Simulation summary

Crystal; Symmetry; Functional; Bulk modulus [GPa]
La3Ir2; R-3, no. 148; r2SCAN; 68